DFT results

tetragonal Ag<sub>3</sub>Ta (space group P4/mmm) / SCAN (remark: doubtful: the cell and its end members may not have kept one structure) / enthalpy of mixing ΔH<sub>mix</sub> with respect to pure Im-3m tantalum and Im-3m silver 370.8 meV per atom
cubic AgTa (space group Pm-3m) / RPA@r2SCAN / enthalpy of mixing ΔH<sub>mix</sub> with respect to pure Im-3m tantalum and Im-3m silver 596.0 meV per atom